Simulation summary

With PBEsol, we obtain for a stack of amorphous Al2O3 between Mo(110) electrodes with 6.2 extra O atoms/nm² (remark: one small model of the interface) a sheet density of Bader electrons gained by the electrode of -7.19 per nm².